a learned potential, on a structure that the potential relaxed and DFT didn't gives Ba2Mg3N3 (barium magnesium nitride) in P6_3/mcm, hexagonal a volume of the MLFF-optimized structure without DFT optimization of 19.00 Å³ per atom, a MLIP formation energy (MLIP-relaxed structure, no DFT relaxation) of -0.392 eV/atom and an energy relative to competing phases from a machine-learning potential, on a geometry optimized with the potential but not with DFT of 365 meV per atom.

r²SCAN predicts that Lu3AlO6 (lutetium aluminum oxide) in Cmc2_1, orthorhombic has a shear modulus G of 77 GPa and a Young's modulus of 200 GPa.

r²SCAN+rVV10 predicts that a neutral praseodymium-site vacancy (V_Pr) in Pr8O7Br8 in P-4m2, tetragonal (remark: 4f moments left out) has a ΔM_tot per vacancy of 1 Bohr magnetons.

HSE gives pyroxene-type BiGaO3 a computed E_gap of 3.11 eV.